Calculated properties

formula & space group & system & functional & remark & electron affinity [eV] \\
\hline
In$_{4}$NPAs$_{2}$ & #160 & (11-20) face, 8.1 Å film & DFT (PBEsol) & - & 4.45 \\
HfSiO4 & I41/amd & (110) surface, 7.0 Å film & DFT (PBE) & - & 3.62 \\
WMoTe4 & Cm & sheet, 2 layers & HSE06@PBE & doubtful & 3.42 \\
ordered Hf$_{0.75}$Zr$_{0.25}$Se$_{2}$ & #10 & nanosheet, 2 layers & PBE+D3(BJ) & - & 5.10 \\
CdCl2 & - & neutral Cl vacancy in a sheet, under +0.8% of biaxial strain in its plane, 36-atom cell & HSEsol & doubtful & 4.43 \\
Te & - & thin (10-11)-oriented layer, about 10 Å thick, with S for the outermost Te & DFT (PBE) & - & 5.04 \\
ordered Ga$_{0.5}$Sc$_{0.5}$N & #160 & (11-20) face, 8.3 Å film & DFT (PBE) & - & 2.65 \\
PtAsBr & #156 & nanosheet, 1 layer & PBE+D3(BJ) & doubtful & 4.24 \\
Bi$_{3}$Sb$_{3}$Se$_{2}$STe$_{6}$ & - & nanosheet & HSE06@PBE & doubtful & 3.84 \\
orthorhombic BaCl2 & Pnma & (010) surface, 9.4 Å film & DFT-LDA & - & 2.08 \\
Al$_{2}$InAs$_{3}$ & #156 & (11-20) face, 6.2 Å film & DFT (PBE) & - & 4.75 \\
AgLiCl$_{2}$ & #166 & (11-20) face, 7.4 Å film & DFT (PBE) & - & 3.24 \\